Calculations on Mg3Pt3Al2 (P63/mcm) with r²SCAN yield an elastic tensor component C11 of 167 GPa, an elastic tensor component C12 of 119 GPa, an elastic tensor component C13 of 74.3 GPa, an elastic tensor component C33 of 198 GPa and an elastic tensor component C44 of 30.3 GPa.
With r²SCAN, we obtain for tetragonal InRhMg2Ba (No. 123) a CIE L* of 72, a CIE 1976 a* coordinate of -2, a colour coordinate b* of -5 and a C* of 5.
Calculations on tetragonal ordered LaPd2Sb1.5As0.5 (No. 115) with r²SCAN yield an electronic DOS at the Fermi energy of 0.35 per eV per atom.
With r²SCAN, we obtain for rhombohedral Rb2RhI6O18 (No. 148) an average volume of rubidium atoms by Bader partitioning of 24.6 Å3, an average volume of rhodium atoms by Bader partitioning of 10.8 Å3, an average volume of iodine atoms by Bader partitioning of 16.6 Å3 and an average volume of oxygen atoms by Bader partitioning of 15.1 Å3.
Calculations on triclinic TiPbLi2Cl8 (No. 2) with HSE yield a theoretical Eg^dir of 2.54 eV, a theoretical electronic band gap Eg with SOC included of 2.47 eV and a theoretical smallest direct gap including spin–orbit coupling (SOC) of 2.49 eV.
Calculations on monoclinic Al3O4F (No. 9) with r²SCAN yield a formation energy per atom of -3.33 eV per atom.
With r²SCAN, we obtain for monoclinic Cr2MnAg3Se6 (No. 12) a site-projected magnetic moment of Mn of 4.06 Bohr magnetons and a site-projected magnetic moment of Cr of 3.04 Bohr magnetons.
With r²SCAN, we obtain for Ba3Mg7Ga4 (C2/m) a Fermi-level DOS projected onto Ba 5d orbitals (per eV per Ba atom) of 0.81, a Fermi-level DOS projected onto Ga 4s orbitals (per eV per Ga atom) of 0.030 and a Fermi-level DOS projected onto Ga 4p orbitals (per eV per Ga atom) of 0.87.
With r²SCAN, we obtain for tetragonal SnPd2LaSb (No. 129) an EFG Vzz (La) of 3.56 ×10²¹ V/m², an EFG asymmetry parameter η at the La site of 0.00, a magnitude of e²qQ/h at the La site of 17.7 MHz, a highest La NQR frequency of 3.80 MHz, an EFG Vzz (Sn) of -13.7 ×10²¹ V/m² and an EFG asymmetry parameter η at the Sn site of 0.00.
With r²SCAN+rVV10, we obtain for monoclinic NpPbNa2Br8 (No. 10) an effective hole mass mh parallel to [101] of 0.31 mₑ and a hole mass along the b-axis of 5.4 mₑ.
Calculations on Rb2MnO3 (Cmcm) with r²SCAN+U yield a maximum spin moment within an atomic sphere of 2.41 Bohr magnetons.
Calculations on triclinic PdIBr4 (No. 2) with r²SCAN+rVV10 shifted to the HSE06 gap yield a refractive index extrapolated to infinite wavelength of 2.72, an ε∞ of 7.39, a refractive index at a wavelength of 589 nm of 3.75, a birefringence Δn at long wavelengths of 0.455, a birefringence at a wavelength of 589 nm of 1.138 and an E_onset (direct absorption, α = 1/μm) of 1.24 eV.
Calculations on tetragonal Pt2Rh9Fe (No. 123) with r²SCAN yield a shear modulus G of 134 GPa, a tensile modulus of 344 GPa, a Poisson's ratio ν of 0.28, a calculated density of 13.7 g/cc, an incompressibility K of 266 GPa and an AU of 0.38.
Calculations on orthorhombic GaMnMg2N4 (No. 31) with r²SCAN yield an elastic tensor component C11 of 280 GPa, an elastic tensor component C12 of 103 GPa, an elastic tensor component C13 of 95.3 GPa, an elastic tensor component C22 of 265 GPa, an elastic tensor component C23 of 113 GPa and an elastic tensor component C33 of 237 GPa.
With r²SCAN, we obtain for orthorhombic CuRhNi14 (No. 38) an EFG Vzz (Rh) of -0.57 ×10²¹ V/m², an EFG asymmetry parameter η at the Rh site of 0.29, an EFG Vzz (Cu) of 0.46 ×10²¹ V/m², an EFG asymmetry parameter η at the Cu site of 0.10, a magnitude of e²qQ/h at the Cu site of 2.45 MHz and a highest Cu NQR frequency of 1.23 MHz.
With r²SCAN, we obtain for rhombohedral MgCsAsO4 (No. 148) an oxygen 2p occupation number per atom of 5.2 and a mean energy of the filled oxygen 2p states measured from the valence band edge of -1.80 eV.
Calculations on orthorhombic AlZnRuNi (No. 47) with r²SCAN yield an EFG Vzz (Al) of 1.89 ×10²¹ V/m², an EFG asymmetry parameter η at the Al site of 0.69, a magnitude of e²qQ/h at the Al site of 6.70 MHz and a highest Al NQR frequency of 1.87 MHz.
With r²SCAN, we obtain for hexagonal AlPdSc (No. 189) a mean net atomic charge of Sc from Bader analysis of 1.58 e, a mean net atomic charge of Pd from Bader analysis of -2.44 e and a mean net atomic charge of Al from Bader analysis of 0.85 e.
Calculations on trigonal EuGeSbO6 (No. 149) with r²SCAN yield an electron effective mass m* of 11.00 mₑ.
Calculations on triclinic ordered K0.5Li0.5NpBr4 (No. 2) with r²SCAN+U yield a convex hull distance ΔE_hull of 68 meV atom⁻¹ and a calculated density of 4.50 g/cc.
Calculations on monoclinic InCdPbBr5 (No. 15) with r²SCAN+rVV10 yield an atomic volume of 35.8 A^3/atom.
Calculations on AuCu3-type Pd3Lu with r²SCAN yield a mean net atomic charge of Lu from Bader analysis of 1.69 e and a mean net atomic charge of Pd from Bader analysis of -0.56 e.
With r²SCAN, we obtain for tetragonal Ag3FeSc4 (No. 123) a real part of the dielectric function at 633 nm of -2.6 and an imaginary part of the relative permittivity at 633 nm of 8.9.
With r²SCAN+U, we obtain for trigonal MnZnCaF6 (No. 163) a shortest Zn–F distance of 2.04 Å, a shortest Mn–F distance of 2.15 Å and a shortest Ca–F distance of 2.25 Å.
With r²SCAN, we obtain for Pd2ZnIn4 (R-3m) a mean net atomic charge of Pd from Bader analysis of -0.88 e, a mean net atomic charge of Zn from Bader analysis of 0.05 e and a mean net atomic charge of In from Bader analysis of 0.43 e.
With r²SCAN, we obtain for rhombohedral NiYSi2 (No. 166) a shortest Ni–Si distance of 2.32 Å and a shortest Y–Si distance of 2.92 Å.
Calculations on triclinic C10H22Br2N4O2 (No. 2) with r²SCAN+rVV10 shifted to the HSE06 gap yield a refractive index extrapolated to infinite wavelength of 1.67, an ε∞ of 2.80, a refractive index at a wavelength of 589 nm of 1.69, a birefringence Δn at long wavelengths of 0.084, a birefringence at a wavelength of 589 nm of 0.090 and an Abbe number of 47.
Calculations on cubic Co10VB3 (No. 225) with r²SCAN yield a net magnetization of 0.77 μ_B/atom.
With r²SCAN, we obtain for trigonal ordered Hf0.5Zr0.5Sb0.5As0.5 (No. 164) a real part of the dielectric function at 633 nm of 4.3 and an imaginary part of the relative permittivity at 633 nm of 16.
Calculations on tetragonal Au2BaF12 (No. 115) with r²SCAN with spin–orbit coupling yield an Eg (r2SCAN+SOC) of 2.30 eV.
Calculations on monoclinic Sn3IrLa3 (No. 12) with r²SCAN yield a formation energy per atom of -0.88 eV per atom.
With r²SCAN, we obtain for Y2Mo2Ge2C (C2/m) an average volume of yttrium atoms by Bader partitioning of 15.2 Å3, an average volume of molybdenum atoms by Bader partitioning of 17.6 Å3, an average volume of germanium atoms by Bader partitioning of 23.0 Å3 and an average volume of carbon atoms by Bader partitioning of 14.8 Å3.